DFT results

We ran LAK with a full core hole on r²SCAN geometries on an O atom (neighbours Zn at 1.90 Å (which has 4 O), Ga at 1.92 Å (4 O), Zn at 2.02 Å (4 O), Zn at 2.04 Å (4 O)) in amorphous InGaZnO4 of low density (5.24 g/cm³) (defect-free, quenched sample 7, 1 eV broadening, energy scale calibrated to ZnO's measured peak) (remark: such values missed their lab check; a learned potential made the glass) and found that its X-ray absorption onset E_onset at the O K edge (0.25 Mb criterion) is 532.60 eV, its E_centroid (O K-edge XAS, 528–548 eV) is 538.64 eV and its energy position E_max of the only O K-edge XAS maximum is 535.8 eV.
When an O atom (neighbours Ga at 1.86 Å (which has 4 O), Ga at 2.06 Å (6 O), In at 2.20 Å (5 O), In at 2.23 Å (5 O)) in a-InGaZnO (In:Ga:Zn = 2:3:1) (quenched structure 4, no defects, broadening of 1 eV, energy axis shifted so the ZnO peak matches experiment) is calculated with r²SCAN with half a core hole (remark: such values missed their lab check; a learned potential made the glass), the X-ray absorption onset E_onset at the O K edge (0.25 Mb criterion) is 532.24 eV, the E_centroid (O K-edge XAS, 528–548 eV) is 538.89 eV, the E_peak (O K-edge XAS, peak 1 of 3) is 533.8 eV, the photon energy of O K-edge absorption peak 2 of 3 is 537.5 eV and the hν at O K-edge XAS peak 3 of 3 is 539.6 eV.